First-principles data

Q: What does rev-vdW-DF2//r²SCAN+rVV10 give for the reaction N(surface) + 3 HCl(g) → 3 Cl(surface) + NH3(g) on formerly bare VN(100) after exchanging 3.0 N per nm² for Cl at 3 Cl per N (in-plane supercell area: 0.67 nm2) (remark: not checked against measurements; a rebuilt layer, which a real surface needn't reach; its electronic state is in doubt)?
A: The mean reaction energy (from zero up to this coverage) is -2.32 eV and the mean reaction energy (from 1.5 per nm² up to this coverage) is -2.34 eV.

Task: estimate the DFT-r2SCAN result for interstitial-type O defect near the boundary of non-crystalline Al2O3 on non-crystalline InGaZn4O7 (0.7 Å into the amorphous Al2O3 from interface 1, bonded to 1 Al + 3 Zn at charge +1, bonded to 1 Al + 1 Ga + 1 Zn at charge -2) (remark: one site in one model; the defect moves or rebonds away from this site; not converged with the cell's size; its depth differs with its charge; the same calculation in HSE06 missed its lab check).
Answer: effective correlation energy U (charge 0) -0.04 eV

Q: What does optB88-vdW on rev-vdW-DF2 geometries give for an ordered monolayer of the carboxylic acid C7HF5O2 (R-COOH → RCOO* + H*, R = pentafluorophenyl, H* on a surface anion) on clean (10-10) facet of AlN (4.32 molecules/nm², 2 per cell) (remark: this kind of calculation missed its lab check; such changes were mostly too negative)?
A: The change in work function on coating (the step in the vacuum level, with no band bending) is 0.39 eV.

Q: What does DFT-r2SCAN give for polar orthorhombic (Pca21) ZrO2 with La on 6.25% of the cation sites and Nb on 6.25% of the cation sites ((001) film at 0% biaxial strain, one quasi-random Zr28La2Nb2O64 cell, uniform polarization reversal with the polar and spacer layers swapping roles) (remark: not checked against measurements)?
A: The energy of the reversed state relative to the start, with the dopants left in place is -3.2 meV per formula unit and the spontaneous polarization (half the charge switched along c) is 48.8 μC/cm².